Li₃AuI₄ (Amm2, no. 38) by r2SCAN+SOC -> electron effective mass 0.26 m_0